Calculations on Ti3Cu4SiGe in P-6 with PBEsol yield a D(E) averaged from about 0.4 eV below to about 0.4 eV above EF of 0.527 states/eV per atom.
With SevenNet-0 (machine-learned potential), we obtain for tetragonal Bi4 Cu1 Pd3 Sr2 in P-4m2 a volume of 26 Å³ per atom.
With r2SCAN, we obtain for triclinic F1 O4 Rb1 Se1 in P-1 (lattice parameters set to RbSO4F values) (remark: doubtful) a mh* (harmonic average over directions) of 6.409 m_e.
With mBJ, we obtain for tetragonal Fe1 Si2 Ta2 in P4/mbm (pressure: 2 GPa) a computed bandgap energy of 0.0 eV.